Calculated properties

Al$_{2}$O$_{3}$ on InGa$_{3}$Zn$_{2}$O$_{8}$ (both amorphous), added O atom (bonded to 1 O at 1.47 Å, 1 Al at 1.89 Å and 1 Ga at 2.13 Å; 0.9 Å into the amorphous InGa3Zn2O8 from the interface) at interstitial O (charge 0; 0.9 Å into the amorphous InGa3Zn2O8 from the interface) in a stack by HSE06 ΔSCF (remark: atoms' shifts narrowly missed their lab check; one small model of the interface) => O 1s BE shift (reference: mean peak position inside the amorphous InGa$_{3}$Zn$_{2}$O$_{8}$, defect absent) 1.77 eV
a-GaZnO (Ga:Zn = 1:5), O atom (neighbours Ga at 1.91 Å (which has 5 O), Zn at 1.93 Å (4 O), Zn at 2.05 Å (4 O), Zn at 2.08 Å (4 O); 2.76 Å from the defect) at interstitial H (charge -1; as H on metal; nearest metals Zn at 1.6 Å, Ga at 2.6 Å, Zn at 2.7 Å, Zn at 3.0 Å and Ga at 3.0 Å) by LAK ΔSCF on r2SCAN geometries (remark: not checked against measurements; a learned potential made the glass; usually not the lowest form at this charge; includes a lasting rearrangement of the glass; without the cell's charged background, about 0.2 eV higher per unit of positive charge) => ΔE$_{B}$(O 1s) with respect to the pristine-film O average 0.18 eV
SiO2 on Si0.5Ge0.5(001) strained to Si, O atom (bonded to 2 Si at 1.63 to 1.64 Å with an angle of 132°; 2.5 Å from the defect's centre; 2.8 Å into the amorphous SiO2 from the interface) at an O vacancy (charge 0; 2.7 Å into the amorphous SiO2 from the interface) in a stack by PBEsol ΔSCF on HSE06 geometries (remark: atoms' shifts narrowly missed their lab check; one small model of the interface; the alloy is an ordered stand-in) => O 1s BE shift vs. the same atom without the defect -0.31 eV, initial-state term of ΔE$_{B}$(O 1s) relative to the same atom in the defect-free model -0.05 eV, screening part of the defect-induced O 1s core-level shift (same atom, with vs. without the defect) -0.26 eV
surface-fluorinated bixbyite In$_{2}$O$_{3}$(111) (3.4 F_br/nm²), O atom (in CHO2; bonded to C, and to In of the surface; one of 2 alike) of reacted HCOOH (split into CHO2 (on In) and H (on O)), adsorbed at an areal density of 0.56/nm² by HSE06 ΔSCF on r2SCAN+rVV10 geometries (remark: not checked against measurements; other products may be lower) => ΔBE(O 1s) vs. O bonded to C in HCOOH(g) -1.28 eV
Mo(110)/m-HfO$_{2}$(010)/Mo(110) MIM stack, O atom (bonded to 4 Hf at 2.09 to 2.21 Å; 2.6 Å from the defect's centre; 4.0 Å into the monoclinic HfO2(010) from the electrode's outer plane) at interstitial O (1.5 Å outside the electrode's outer plane) in a stack by PBEsol ΔSCF on r2SCAN geometries (remark: atoms' shifts narrowly missed their lab check; one small model of the interface) => O 1s BE shift vs. the same atom without the defect -0.06 eV, initial-state term of ΔE$_{B}$(O 1s) relative to the same atom in the defect-free model -0.19 eV, screening part of the defect-induced O 1s core-level shift (same atom, with vs. without the defect) 0.13 eV
aminated m-HfO$_{2}$(001) with 3.8 bridging NH$_{2}$/nm² and 3.8 bridging OH/nm², O atom (bonded to H and C; donating an H bond to N, donating an H bond to O) of intact adsorbed acetylacetone (enol), adsorbed at an areal density of 0.95/nm² by r2SCAN ΔSCF on r2SCAN+rVV10 geometries (remark: not checked against measurements; the surface is metastable, as it has a lower form; at best metastable, as a reacted form is lower) => ΔE$_{B}$(O 1s) relative to O bonded to H and C in the free Hacac molecule -0.05 eV, initial-state part of the O 1s shift (relative to O bonded to H and C in gaseous Hacac) 1.05 eV, final-state (screening) part of the O 1s shift (relative to O bonded to H and C in gaseous Hacac) -1.10 eV
amorphous SiO$_{2}$/monolayer MoS$_{2}$ stack, O atom (bonded to 3 Si at 1.76 to 1.78 Å; 5.0 Å from the defect's centre; 5.9 Å into the amorphous SiO2 from the interface) at an O vacancy (charge +2; 2.7 Å into the amorphous SiO2 from the interface) in a stack by HSE06 ΔSCF on HSE06+D3(BJ) geometries (remark: atoms' shifts narrowly missed their lab check; one small model of the interface; atoms move off their sites; not converged with the cell's size) => O 1s BE shift (reference: mean peak position inside the amorphous SiO$_{2}$, defect absent) 3.29 eV
pristine GaN(10-10), O atom (in O4Ru; bonded to Ru, and to N of the surface) of reacted RuO4 (split into O3Ru (on Ga and N) and O (on Ga)), adsorbed at an areal density of 1.01/nm² by r2SCAN ΔSCF on r2SCAN+rVV10 geometries (remark: not checked against measurements; other products may be lower; less sure, as electrons probably drifted into a level that the hole pulls down) => ΔBE(O 1s) vs. O bonded to Ru in RuO$_{4}$(g) -1.91 eV, final-state term of ΔBE(O 1s) vs. gas-phase RuO$_{4}$ (reference O bonded to Ru) -2.11 eV
amorphous Al2O3 on monolayer MoS2, O atom (bonded to 2 Al at 1.70 to 1.71 Å with an angle of 111°; 0.0 Å from the defect's centre; 1.6 Å into the amorphous Al2O3 from the interface) at an O dangling bond (backed by two Al) (charge -1; 1.6 Å into the amorphous Al2O3 from the interface) in a stack by PBEsol ΔSCF on HSE06+D3(BJ) geometries (remark: atoms' shifts narrowly missed their lab check; one small model of the interface) => O 1s BE shift vs. the same atom without the defect -4.03 eV, initial-state term of ΔE$_{B}$(O 1s) relative to the same atom in the defect-free model -3.33 eV, screening part of the defect-induced O 1s core-level shift (same atom, with vs. without the defect) -0.70 eV
TiN(001)–amorphous Ta$_{2}$O$_{5}$–TiN(001) junction with O added at an areal density of 5.2 nm⁻², O atom (bonded to 2 Ta at 1.87 to 1.92 Å with an angle of 157°; 3.4 Å from the defect's centre; 5.2 Å into the amorphous Ta2O5 from the electrode's outer plane) at N on O's site (2.0 Å into the amorphous Ta2O5 from the electrode's outer plane) in a stack by LAK ΔSCF on r2SCAN geometries (remark: atoms' shifts narrowly missed their lab check; one small model of the interface; the shift's zero is unsure by a few tenths of an eV) => O 1s XPS peak shift toward higher binding energy relative to the mean line of defect-free a-Ta$_{2}$O$_{5}$ at 3–5.5 Å from the metal -0.15 eV
HfO$_{2}$-covered GaN(0001), O atom (bonded to 2 Hf at 1.90 to 1.94 Å with an angle of 142°; 0.8 Å from the defect's centre; 2.4 Å into the amorphous HfO2 from the interface at the Ga face (0001) of GaN) at an O vacancy (charge 0; 2.5 Å into the amorphous HfO2 from the interface at the Ga face (0001) of GaN) in a stack by r2SCAN ΔSCF on HSE06 geometries (remark: atoms' shifts narrowly missed their lab check; one small model of the interface; atoms move off their sites) => O 1s BE shift (reference: mean peak position inside the amorphous HfO$_{2}$, defect absent) -0.83 eV
alpha-quartz GeO$_{2}$, substitutional phosphorus impurity at the germanium site next to a substitutional hafnium impurity at the germanium site, charge +1, atom: O with 1 P at 1.52 Å and 1 Hf at 2.01 Å, 1.5 Å from the defect by PBEsol ΔSCF on r2SCAN geometries (remark: such values missed their lab check) => O 1s core-electron binding energy shift (ΔCEBE) relative to the pristine lattice 1.47 eV
hexagonal La2O3 (space group P-3m1), Bi on La's site, charge -2, atom: O with 3 La at 2.26 to 2.34 Å, 3.4 Å from the defect by PBEsol ΔSCF on r2SCAN geometries (remark: such values missed their lab check; metastable, as the same atoms form a lower defect) => ΔE$_{B}$(O 1s) relative to the same site in the perfect lattice -0.65 eV, O 1s core-level shift with respect to the site-averaged pristine bulk value -0.52 eV
amorphous 1:3:6 indium-gallium-zinc oxide, O atom (neighbours Ga at 1.96 Å (which has 4 O), Ga at 1.98 Å (4 O), Zn at 1.98 Å (4 O), Zn at 2.24 Å (4 O); 2.81 Å from the defect) at an O vacancy (charge +2; the missing O was bonded to 2 Ga and 2 Zn; nearest metals Zn at 2.1 Å, Ga at 2.5 Å, Zn at 2.5 Å, Ga at 3.3 Å and Ga at 3.3 Å) by HSE06 ΔSCF on r2SCAN geometries (remark: not checked against measurements; a learned potential made the glass; includes a lasting rearrangement of the glass; without the cell's charged background, about 0.2 eV higher per unit of positive charge) => ΔE$_{B}$(O 1s) with respect to the pristine-film O average 0.86 eV
a-InGaO (In:Ga = 2:1), O atom (neighbours Ga at 1.81 Å (which has 4 O), In at 2.05 Å (6 O), In at 2.08 Å (6 O); 3.52 Å from the defect) at an O vacancy (charge +2; the missing O was bonded to 2 In and 1 Ga; nearest metals Ga at 1.9 Å, In at 2.5 Å, In at 2.8 Å, In at 3.2 Å and In at 3.6 Å) by HSE06 ΔSCF on r2SCAN geometries (remark: not checked against measurements; a learned potential made the glass; includes a lasting rearrangement of the glass; without the cell's charged background, about 0.2 eV higher per unit of positive charge) => ΔE$_{B}$(O 1s) with respect to the pristine-film O average -0.32 eV
amorphous 3:1:1 indium-gallium-zinc oxide, O atom (neighbours Ga at 1.85 Å (which has 4 O), In at 2.07 Å (6 O), In at 2.14 Å (6 O)), sample 5, generated by quenching, no defect introduced by HSE06 ΔSCF on r2SCAN geometries (remark: not checked against measurements; a learned potential made the glass) => ΔE$_{B}$(O 1s) with respect to the pristine-film O average 0.33 eV
cubic Sc$_{2}$O$_{3}$ (space group #206), hydrogen interstitial next to an oxygen vacancy defect, charge +1, atom: O with 4 Sc at 2.02 to 2.18 Å, 4.2 Å from the defect by PBEsol ΔSCF on r2SCAN geometries (remark: such values missed their lab check; the H fills the vacancy) => O 1s core-electron binding energy shift (ΔCEBE) relative to the pristine lattice 0.38 eV
monoclinic ZrO$_{2}$, substitutional scandium impurity at the zirconium site next to a substitutional germanium impurity at the zirconium site, charge -1, atom: O with 1 Ge at 1.91 Å, 2 Zr at 2.22 to 2.26 Å and 1 Sc at 2.67 Å, 1.9 Å from the defect by r2SCAN ΔSCF (remark: such values missed their lab check) => ΔE$_{B}$(O 1s) relative to the same site in the perfect lattice -0.16 eV, O 1s core-level shift with respect to the site-averaged pristine bulk value 0.06 eV, initial-state component of the oxygen 1s XPS chemical shift, referenced to the same crystallographic site in the defect-free host -0.04 eV, final-state relaxation contribution to the O 1s BE shift from the perfect-lattice value at the same site -0.12 eV
ZrSiO4 (space group I41/amd), vacancy of Zr next to interstitial H, charge -3, atom: O with 1 H at 0.98 Å, 1 Si at 1.64 Å and 1 Zr at 2.27 Å, 1.0 Å from the defect by r2SCAN ΔSCF (remark: such values missed their lab check) => O 1s core-electron binding energy shift (ΔCEBE) relative to the pristine lattice 1.03 eV, initial-state term of ΔE$_{B}$(O 1s) (defective minus perfect crystal) 0.30 eV, final-state contribution to the O 1s core-level shift relative to the perfect crystal 0.73 eV
a-InZnO (In:Zn = 1:3), hydroxyl's O at interstitial H (charge +1) by LAK ΔSCF on r2SCAN geometries (remark: a learned potential made the glass; without the cell's charged background, about 0.2 eV higher per unit of positive charge; some sites include a lasting rearrangement of the glass) => O 1s XPS binding-energy shift from the element's average in the defect-free film (mean over the 12 sites 3-fold coordinated by Zn) 1.60 eV
gaseous ethanol (EtOH), O atom (bonded to H and C), molecule in vacuo by CCSD(T) with a fixed core hole on r2SCAN+rVV10 geometries => O 1s CLS relative to O coordinated to 2 H in an isolated H$_{2}$O molecule -1.05 eV
amorphous Al2O3 on amorphous InGaZnO4, O atom (bonded to 3 Al at 1.72 to 1.93 Å; 2.9 Å from the defect's centre; 2.9 Å into the amorphous Al2O3 from the interface) at an O vacancy with 2 N in place of 2 O beside it (charge +3; spin moment 1 μB; 0.5 Å into the amorphous Al2O3 from the interface) in a stack by r2SCAN ΔSCF on HSE06 geometries (remark: atoms' shifts narrowly missed their lab check; one small model of the interface; the mean of any spin-split line; includes a wider rearrangement of the stack; an unsure alignment; atoms move off their sites) => O 1s BE shift (reference: mean peak position inside the amorphous Al$_{2}$O$_{3}$, defect absent) 0.91 eV
Si$_{2}$N$_{2}$O-covered Si(001), O atom (bonded to 3 Si at 1.77 to 1.87 Å; 0.7 Å from the defect's centre; 3.2 Å into the amorphous Si2N2O from the interface) at an N vacancy (charge +1; 2.7 Å into the amorphous Si2N2O from the interface) in a stack by r2SCAN ΔSCF on HSE06 geometries (remark: atoms' shifts narrowly missed their lab check; one small model of the interface; atoms move off their sites) => O 1s BE shift (reference: mean peak position inside the amorphous Si$_{2}$N$_{2}$O, defect absent) 1.96 eV
HfO$_{2}$ on SiO$_{2}$ (both amorphous), O atom (bonded to 1 Si at 1.61 Å and 2 Hf at 2.16 to 2.22 Å; 3.9 Å from the defect's centre; 1.0 Å into the amorphous HfO2 from the interface) at an O vacancy with added H (charge -1; 1.5 Å into the amorphous HfO2 from the interface) in a stack by r2SCAN ΔSCF on HSE06 geometries (remark: atoms' shifts narrowly missed their lab check; one small model of the interface) => O 1s BE shift vs. the same atom without the defect -0.21 eV
amorphous In-Ga-Zn oxide (In:Ga:Zn = 2:1:1), O atom (neighbours Ga at 1.85 Å (which has 4 O), Zn at 1.91 Å (4 O), In at 2.23 Å (5 O), In at 2.24 Å (6 O); 3.13 Å from the defect) at an O vacancy (charge +2; the missing O was bonded to 1 In and 2 Ga; nearest metals Ga at 1.7 Å, Ga at 2.2 Å, In at 2.3 Å, Zn at 3.1 Å and In at 3.3 Å) by HSE06 ΔSCF on r2SCAN geometries (remark: not checked against measurements; a learned potential made the glass; includes a lasting rearrangement of the glass; without the cell's charged background, about 0.2 eV higher per unit of positive charge) => ΔE$_{B}$(O 1s) with respect to the pristine-film O average 0.91 eV
HfO$_{2}$ on Al$_{2}$O$_{3}$ (both amorphous), O atom (bonded to 3 Hf at 2.04 to 2.16 Å; 5.1 Å from the defect's centre; 5.8 Å into the amorphous HfO2 from the other interface) at an O vacancy (charge -2; spin moment 2 μB; 5.1 Å into the amorphous HfO2 from the interface) in a stack by r2SCAN ΔSCF on HSE06 geometries (remark: atoms' shifts narrowly missed their lab check; one small model of the interface; the mean of any spin-split line; includes a wider rearrangement of the stack) => O 1s BE shift (reference: mean peak position inside the amorphous HfO$_{2}$, defect absent) -0.71 eV
a-InZnO (In:Zn = 2:1), O atom (of a hydroxyl; neighbours In at 2.21 Å (which has 5 O), In at 2.25 Å (6 O), In at 2.45 Å (6 O); H at 0.975 Å; 0.98 Å from the defect) at interstitial H (charge +1; as a hydroxyl; nearest metals In at 2.6 Å, In at 2.6 Å, In at 2.6 Å, In at 2.7 Å and Zn at 2.8 Å) by LAK ΔSCF on r2SCAN geometries (remark: a learned potential made the glass; includes a lasting rearrangement of the glass; without the cell's charged background, about 0.2 eV higher per unit of positive charge) => ΔE$_{B}$(O 1s) with respect to the pristine-film O average 2.06 eV
HfO$_{2}$ on In$_{2}$O$_{3}$ (both amorphous), O atom (bonded to 2 In at 2.13 to 2.15 Å and 2 Hf at 2.18 to 2.25 Å; 2.3 Å from the defect's centre; 0.3 Å into the amorphous In2O3 from the interface) at an O vacancy (charge +2; 1.3 Å into the amorphous In2O3 from the interface) in a stack by HSE06 ΔSCF (remark: atoms' shifts narrowly missed their lab check; one small model of the interface; includes a wider rearrangement of the stack) => O 1s BE shift (reference: mean peak position inside the amorphous In$_{2}$O$_{3}$, defect absent) 0.78 eV
amorphous 2:3:1 indium-gallium-zinc oxide, O atom (of those within 4 Å) whose 1s level changes most at an O vacancy holding one H (charge +1) by HSE06 ΔSCF on r2SCAN geometries (remark: not checked against measurements; a learned potential made the glass; without the cell's charged background, about 0.2 eV higher per unit of positive charge; some sites include a lasting rearrangement of the glass) => average O 1s binding energy of the 5 sites bonded to 1 In and 2 Ga minus the average for O in the defect-free film 0.38 eV, mean O 1s binding energy of the 4 sites bound to 1 In, 1 Ga and 1 Zn minus that of all O atoms in the defect-free film -0.18 eV
Al2O3 on 4H-SiC(0001), O atom (bonded to 1 C at 1.45 Å and 1 Al at 1.76 Å with an angle of 138°; 2.4 Å from the defect's centre; 0.6 Å into the amorphous Al2O3 from the interface at the C face (000-1) of 4H-SiC) at an O vacancy (charge 0; 1.8 Å into the amorphous Al2O3 from the interface at the C face (000-1) of 4H-SiC) in a stack by r2SCAN ΔSCF on HSE06 geometries (remark: atoms' shifts narrowly missed their lab check; one small model of the interface) => O 1s BE shift vs. the same atom without the defect 0.20 eV
ZrO$_{2}$ on Al$_{2}$O$_{3}$ (both amorphous), O atom (bonded to 4 Zr at 2.15 to 2.33 Å; 2.3 Å from the defect's centre; 5.9 Å into the amorphous ZrO2 from the interface) at an O vacancy (charge 0; 5.7 Å into the amorphous ZrO2 from the interface) in a stack by HSE06 ΔSCF (remark: atoms' shifts narrowly missed their lab check; one small model of the interface; includes a wider rearrangement of the stack) => O 1s BE shift (reference: mean peak position inside the amorphous ZrO$_{2}$, defect absent) 0.49 eV
a-InZnO (In:Zn = 5:1), O atom (neighbours Zn at 1.90 Å (which has 4 O), In at 2.14 Å (5 O), In at 2.17 Å (6 O), In at 2.48 Å (7 O); 3.91 Å from the defect) at an O vacancy holding one H (charge -1; as H on metal; the missing O was bonded to 3 In; nearest metals In at 1.9 Å, In at 2.0 Å, In at 3.4 Å, In at 3.5 Å and Zn at 3.5 Å) by HSE06 ΔSCF on r2SCAN geometries (remark: not checked against measurements; a learned potential made the glass; it may ionize in a larger cell; metals trap two of the electrons, and in HSE06 such forms are almost never as stable as charge +1; without the cell's charged background, about 0.2 eV higher per unit of positive charge) => ΔE$_{B}$(O 1s) with respect to the pristine-film O average -0.93 eV